Calculated properties

Crystal; Space group; Theory; Remark; Result
P8Se3S; Cm, No. 8; r2SCAN+rVV10; -; "hole mass (harmonic mean over directions) 0.470 m_e; energy of mixing from P2Se and P2S in the P21/m structure 0.038 meV/atom"
GaAl3P2Sb2; Pm, No. 6; DFT (r2SCAN); -; "hole mass (harmonic mean over directions) 0.284 m_e; energy of mixing from Al2PSb and Ga2PSb in the Pmc21 structure 0.332 meV/atom"
RbLiS; P4/nmm; WC; -; hole mass (harmonic mean over directions) 1.049 m_e
Pb2MgBr5Cl; Cm, No. 8; PBEsol+D3(BJ); -; hole mass (harmonic mean over directions) 1.080 m_e
titanium orthosilicate; Pnc2, No. 30; DFT-PBEsol; -; "hole mass (harmonic mean over directions) 1.417 m_e; shear modulus (Hill average) 117.9 GPa; Young's modulus (Hill average) 307.7 GPa; Poisson's ratio (Hill average) 0.305; longitudinal speed of sound in a polycrystal 9.805 km/s"
Zn3Mg2O5; I-4m2, No. 119; DFT (r2SCAN); -; hole mass (harmonic mean over directions) 1.066 m_e
Mg6GeO8; Fm-3m, No. 225; DFT (LDA); -; hole mass (harmonic mean over directions) 1.123 m_e
ZrSnSi2O7; C2, No. 5; LAK; doubtful; hole mass (harmonic mean over directions) 2.023 m_e
CuSrLiCl6; P312, No. 149; DFT-PBEsol; doubtful: the gap is so narrow that the bands may be inverted; hole mass (harmonic mean over directions) 2.628 m_e
TlLiRbSb; R3m, No. 160; WC; -; hole mass (harmonic mean over directions) 0.388 m_e
Ag3Na3Sb2; R-3m, No. 166; vdW-DF2; -; "hole mass (harmonic mean over directions) 0.370 m_e; shear modulus (Hill average) 7.75 GPa; Young's modulus (Hill average) 20.91 GPa; elastic constant C11 42.96 GPa; elastic constant C12 15.44 GPa"
GaYCu2Se4; I-42m, No. 121; DFT-PBEsol; -; "hole mass (harmonic mean over directions) 0.615 m_e; elastic constant C11 76.81 GPa; elastic constant C12 76.71 GPa; elastic constant C13 56.71 GPa; elastic constant C33 64.37 GPa"
MgGe2Zn2O5; R3m, No. 160; DFT (LDA); doubtful: the gap is so narrow that the bands may be inverted; hole mass (harmonic mean over directions) 0.726 m_e
SnCaRb2O4; P2/m, No. 10; optB88-vdW; doubtful; hole mass (harmonic mean over directions) 1.369 m_e
MgCdZn3Se5; R3m; SG4; -; hole mass (harmonic mean over directions) 0.325 m_e
LaLiSTe; R-3m; DFT (r2SCAN); -; hole mass (harmonic mean over directions) 0.812 m_e